Simulation summary

amorphous InGaZnO4 of low density (5.24 g/cm³), O atom (bonded to 1 In and 2 Ga; 2.70 Å from the defect) at an O vacancy holding one H (charge -1; as H on metal; the missing O was bonded to 1 In, 1 Ga and 1 Zn; nearest metals Zn at 1.6 Å, Ga at 2.1 Å, In at 2.7 Å, In at 3.6 Å and In at 3.7 Å) | r²SCAN (remark: not checked against measurements; a learned potential made the glass; metals trap two of the electrons, and in HSE06 such forms are almost never as stable as charge +1; includes a lasting rearrangement of the glass; without the cell's charged background, about 0.2 eV higher per unit of positive charge; with the core hole its sign may differ) | initial-state O 1s binding-energy shift (relative to its element's mean in the defect-free film) 0.73 eV | initial-state O 1s binding-energy shift (relative to the same atom without the defect) -0.12 eV